C6Br6 in P21/c | r2SCAN+D3(BJ) | me* 0.64 m_e
HfWO5 in Pm | WC | me* 0.98 m_e
C18H15NO2 in P2_1, No. 4 | HSE06+D3 | me* 2.45 m_e
TaFeNi2O6 in R3, No. 146 | GGA-PBEsol (remark: doubtful) | me* 3.70 m_e
Rb2GeSb2 in Ibam, No. 72 | r²SCAN | me* 1.43 m_e
BiInNaH in P6_3mc, No. 186 | r²SCAN | me* 0.04 m_e
C2H4N2Se2 in P21/c, on the lattice of C2H4N2S2 | r²SCAN | me* 1.09 m_e
gamma-TeO2 in P2_12_12_1, No. 19, +4.5% shear deformation between [010] and [100] | HSE06 | me* 0.69 m_e
BaAgAlF6 in P312, at 6 GPa | LDA | me* 0.58 m_e
ScSbSe3 in P2_1/m, No. 11 | LDA | me* 0.72 m_e
ZnSnSSe in P63mc | r2SCAN+rVV10 | me* 0.43 m_e
C6H2F4O2 in P2_1/c, No. 14, (010)-plane biaxial strain: +3% | LDA | me* 0.74 m_e